DFT results

According to TPSS, NiGe (P2₁3) has a calculated energy band gap of 0.0 eV.